Compound; Symmetry; Method; Remark; K/G; Longitudinal wave velocity [km/s]; Transverse sound velocity [km/s]; Average elastic wave velocity vm [km/s]; θD [K]; Minimum lattice contribution to the thermal conductivity [W/(m K)]
Er₃Ru₄Ge₁₃; Pm3̄n; r2SCAN; metallic, and in good metals electrons carry most of the heat; 2.00; 4.88; 2.67; 2.98; 339; 0.83
Ti₆ZnAl; P4/mmm; r2SCAN; metallic, and in good metals electrons carry most of the heat; 1.70; 6.34; 3.64; 4.05; 474; 1.2
CaYBiSe4; P2/m; r2SCAN+rVV10; -; 1.56; 3.92; 2.30; 2.55; 249; 0.51
RuAl₃; P4₂/mnm; r2SCAN; -; 1.68; 7.10; 4.09; 4.54; 523; 1.3
Bi₃Te₂Se; P3̄m1; r2SCAN+rVV10; metallic, and in good metals electrons carry most of the heat; 1.73; 2.72; 1.55; 1.73; 160; 0.31
CeAu₂Al₂; P4/nmm; r2SCAN; metallic, and in good metals electrons carry most of the heat; 2.46; 4.03; 2.07; 2.32; 252; 0.61
Ca₃Mn₂O₇; I4/mmm; r2SCAN+U; -; 1.62; 8.53; 4.97; 5.51; 737; 2.1
La4GaBiN; Cmcm; r2SCAN+rVV10; metallic, and in good metals electrons carry most of the heat; 2.39; 3.67; 1.90; 2.13; 205; 0.44
Pd₅Cu₂Bi; I4/mmm; r2SCAN; metallic, and in good metals electrons carry most of the heat; 3.71; 4.22; 1.88; 2.12; 255; 0.72
La₂YAlC; P4/mmm; r2SCAN; metallic, and in good metals electrons carry most of the heat; 1.44; 4.94; 2.96; 3.28; 326; 0.67
Rb₃VO₃S; P2₁/m; r2SCAN; -; 1.73; 3.55; 2.03; 2.25; 236; 0.52
CuCrZrS₄; P2/m; r2SCAN; -; 2.26; 5.18; 2.73; 3.05; 345; 0.85
C5H11N2O5P; P-1; r2SCAN+rVV10; -; 3.03; 4.36; 2.09; 2.35; 337; 1.1
CrAu3; I4/mmm; r2SCAN; metallic, and in good metals electrons carry most of the heat; 3.36; 3.55; 1.64; 1.84; 214; 0.57
Cu₂HgSiSe₂S₂; C2; r2SCAN; -; 2.62; 4.37; 2.20; 2.46; 267; 0.64
Ca₃TeSe₂; P3̄m1; r2SCAN+rVV10; -; 1.47; 4.81; 2.87; 3.18; 313; 0.64